HSE06 ΔSCF on r2SCAN+rVV10 geometries predicts that a surface O atom (bonded to 2 Hf, and to C of the adsorbate; level with the adsorbate-free surface's top heavy atom) beside intact adsorbed C2H4 on clean monoclinic HfO₂(001) surface (at a coverage of 0.95/nm²) (remark: its lab check passed, but had no case like this; the surface is metastable, as it has a lower form; a bond of the surface opens) has an O 1s BE (vs. E_vac of the adsorbate-free surface, one-point calibration to experiment) of 537.06 eV and a XPS chemical shift of O 1s from the substrate component of 1.02 eV.

r2SCAN ΔSCF on r2SCAN+rVV10 geometries gives a surface O atom (bonded to H and Zn, and to Sn of the adsorbate; donating an H bond to O; 0.6 Å above the adsorbate-free surface's top heavy atom) beside the adsorbed product of the step O-H* + Sn(iPr)(NMe2)3 → O-Sn(iPr)(NMe2)2* + HNMe2 on (0001)-oriented wurtzite-phase ZnO, surface-hydroxylated to 5.6 bridging OH groups/nm² (at a coverage of 0.92/nm²) (remark: its lab check passed, but had no case like this; the slab has an unscreened polarization field; the slab's own field lowers the top's lines by roughly 0.2 eV against the substrate's; the product may have lower forms) an O 1s BE (vs. E_vac of the adsorbate-free surface, one-point calibration to experiment) of 534.81 eV, a XPS chemical shift of O 1s from the substrate component of 1.53 eV and an initial-state component of the O 1s binding energy shift with respect to the substrate line of 0.66 eV.

PBEsol ΔSCF on r2SCAN+rVV10 geometries predicts that a surface O atom (bonded to H and Si, and to In of the adsorbate; donating an H bond to O; 0.2 Å below the adsorbate-free surface's top heavy atom) beside the adsorbed product of the step O-H* + InMe3 → O-InMe2* + CH4 on hydroxylated α-quartz SiO₂(0001) (9.7 geminal OH/nm²) (at a coverage of 0.70/nm²) (remark: its lab check passed, but had no case like this; the product may have lower forms) has an O 1s BE (vs. E_vac of the adsorbate-free surface, one-point calibration to experiment) of 538.55 eV and a XPS chemical shift of O 1s from the substrate component of 0.57 eV.